formula & symmetry & system & method & remark & result \\
\hline
SrAg5 & F-43m, #216 & - & HISS & - & density of states N(E) averaged over approximately E_F ± 0.2 eV 0.388 states/eV per atom \\
Sc2RuPt & P4/mmm & - & PBEsol+SOC & - & density of states N(E) averaged over approximately E_F ± 0.2 eV 0.253 states/eV per atom \\
MgGeP2 & I-42d & - & r2SCAN & - & volume per atom 22.1 Å³ per atom \\
MgIn2SnO6 & R3, #146 & - & AM05 & - & calculated band-gap energy 1.80 eV \\
GaAl2B2N5 & R3m, #160 & (0001) in-plane biaxial strain of -0.75% & r2SCAN & without LO-TO splitting & highest optical phonon frequency at Γ 1203 1/cm \\
WMoRhPt & Pmmm & - & PET-OMAD-S (machine-learned potential) & - & G_H 157.6 GPa; isotropic Young's modulus in the Voigt–Reuss–Hill (VRH) scheme 398.6 GPa; ν_H 0.265; v_L (polycrystal) 5.482 km/s; transverse elastic wave velocity in the polycrystal 3.100 km/s; Debye temperature (elastic) 419.7 K \\
Cd4HgSSe4 & R3m, #160 & (0001) in-plane biaxial strain of -0.8% & HSE06 & - & lowest zone-center optical phonon frequency (negative if imaginary) 22.00 1/cm \\
CdPdAu6 & I4/mmm, #139 & under 2 GPa pressure & rVV10 & - & volume per atom 18.2 Å³ per atom \\